DFT results

With HSE06 hybrid DFT, we obtain for InGeP (R3m) a D(E) averaged from about 0.2 eV below to about 0.2 eV above EF of 0.258 states/eV per atom and an average Fermi velocity of 9.053 10⁵ m/s.
With SCAN, we obtain for Ti2LaBaS5 (P4/mmm) a D(E) averaged from about 0.2 eV below to about 0.2 eV above EF of 0.443 states/eV per atom.
With DFT (PBEsol), we obtain for Ni2VSi (Pmc21) an enthalpy of formation of -0.33 eV atom⁻¹.
With DD-r2SCANH, we obtain for Zr2SOH2Br2 (Pm) (+1.2% shear deformation between [100] and [010]) a theoretical VBM–CBM gap of 3.64 eV.